{"compound": "Ga vacancy plus 2 H near the interface of Al2O3 on GaN(0001)", "system": "d = 0.8 Å into GaN, interface 1: Ga-polar GaN(0001)/Al2O3", "method": "HSE06", "remark": "one site in one model; includes a wider rearrangement of the stack; this method missed its lab check", "(+5/+4) charge transition level above the VBM of GaN [eV]": 0.53, "(+4/+3) charge transition level above the VBM of GaN [eV]": 0.67, "(+3/0) charge transition level above the VBM of GaN [eV]": 1.00, "(+3/-1) charge transition level above the VBM of GaN [eV]": 1.00}
{"compound": "•N≡Si2Ga dangling bond with the N replaced by O, near the interface of Si3N4 on polar-face GaN", "system": "1.4 Å from the Ga-face GaN (0001) interface (interface 1) into the amorphous Si3N4", "method": "TASK", "remark": "one site in one model; one charge is only metastable; the glass itself may hold the carrier; the defect moves or rebonds away from this site; the carrier is trapped on other atoms nearby; the same calculation in HSE06 missed its lab check", "(+1/0) charge transition level above the VBM of GaN [eV]": 0.37}